DFT results

[PBE+U] BaBi2V2O9 (space group Cmc21, #36): net moment = 0.0 μB/atom
[DFT (PBE)] Re3Mn3In2C2 (space group P-4m2, #115) (remark: not the ground state): net moment = 0.6 μB/atom
[rev-vdW-DF2] VSn2S6 (space group P-3m1, #164), at 3 GPa: net moment = 0.1 μB/atom
[DFT (PBE)] Y2MnFeO6 (space group P-6m2) (remark: not the ground state): net moment = 0.8 μB/atom